Simulation summary

CN4TaW4 [P-6m2] (+1% biaxial strain in the (0001) plane) was studied in revPBE (remark: doubtful: the k-mesh, or the interpolation on it, may be too coarse), where its N(E) within ~0.2 eV of EF equals 0.397 states/eV per atom.
AgAuPdSn [P3m1] was studied in DFT-LDA, where its N(E) within ~0.2 eV of EF equals 0.425 states/eV per atom and its average electron speed at the Fermi level equals 7.772 10⁵ m/s.
Bi2Ga2InP [I-4m2] (+2% uniaxial strain along [100]) was studied in DFT-LDA, where its N(E) within ~0.2 eV of EF equals 0.150 states/eV per atom.
CoGe2HfSi2 [R3m] (-3% biaxial strain in the (11-20) plane) was studied in optB88-vdW, where its N(E) within ~0.2 eV of EF equals 0.278 states/eV per atom.
Within r²SCAN, AgLiSe [P4/mmm] is found to have a N(E) within ~0.2 eV of EF of 0.123 states/eV per atom.
rock-salt gallium phosphide was studied in GGA-PBE, where its N(E) within ~0.2 eV of EF equals 0.554 states/eV per atom, its average electron speed at the Fermi level equals 8.047 10⁵ m/s, its G_VRH equals 31.12 GPa, its VRH Young's modulus equals 83.50 GPa, its energy relative to zinc blende equals 409.7 meV atom⁻¹ and its Voigt-Reuss-Hill Poisson ratio ν_VRH equals 0.342. As measured, GaP (F-43m) has a Young's modulus of 140 GPa and a Poisson's ratio of 0.31 (single crystal). As measured, GaP (zincblende, F-43m) has a shear modulus of 58 GPa (isotropic polycrystal average).
Within PBE+D3(BJ), ReSe4W [P-6m2] is found to have a N(E) within ~0.2 eV of EF of 0.546 states/eV per atom, a spin polarisation in the vicinity of the Fermi level of 11.15 % and a maximum atom-resolved spin moment of 0.334 μ_B.
Within r²SCAN, S2Se2SnTa [P3m1] is found to have a N(E) within ~0.2 eV of EF of 0.459 states/eV per atom.